DFT results

| compound | case | functional | remark | segregation energy from a substitutional site in bulk MoSi2 (negative if bound) (most stable site) [eV] |
|---|---|---|---|---|
| S on the Mo site at the (112)[1-10] symmetric tilt grain boundary in C11b MoSi2 | 1 solute atom per 0.82 nm² | RPBE | not checked against measurements; the solute relaxes over 1 Å off that site | -1.95 |